Simulation summary

Ba3 Ca1 Cl1 O8 Ru2 (space group C2/m), two solute atoms near each other
functional: DFT (PBEsol)
DOS within ~0.4 eV of EF: 0.535 states/eV per atom
energy of the pair relative to the two isolated defects: -0.696 eV

Pt1 Rh2(001) surface (space group I4/mmm), 11.5 Å thick layer
functional: r2SCAN meta-GGA
calculated VBM–CBM gap: 0.00 eV

Pt2 S1 Se7 Sn2 (space group P1), point defect S_Sn^{×}, relative to the pure elements, supercell of 36 atoms
functional: HSE06 hybrid DFT
remark: doubtful: it includes the strain energy of another functional's geometry
energy of formation: 3.10 eV

L12 TiPd3, point defect Sc_Ti, with 25% scandium
functional: r2SCAN-L
remark: doubtful: the average over energy may be far from the value at the Fermi level itself, and can even change the other way
DOS within ~0.4 eV of EF: 0.264 states/eV per atom

Al3 Ga1 In3 N7 (space group R3m), point defect V_Al^{×} (site 2 of 3), relative to the pure elements, supercell of 42 atoms
functional: DFT (PBEsol)
energy of formation: 8.26 eV

TiNi12Sb3 (space group P4/mmm)
functional: SevenNet-l3i5 (machine-learned potential)
E_form: -0.26 eV/atom

V5Se4 (space group I4/m), Y substituting for V (12-fold site), 1 in 15
functional: r2SCAN-L
DOS within ~0.4 eV of EF: 0.797 states/eV per atom

Cu5 Pt1 Zn6(001) surface (space group Immm), 11.5 Å thick layer
functional: r2SCAN meta-GGA
surface energy per unit area: 1.47 J/m²